Computed values

Al₂WMo (space group P4mm) / PET-MAD-S 1.6 (machine-learned potential) / VRH shear modulus G 95.74 GPa / Young's modulus (Voigt–Reuss–Hill average) 241.6 GPa / c11 253.3 GPa / c12 121.4 GPa / c13 128.2 GPa / c33 257.7 GPa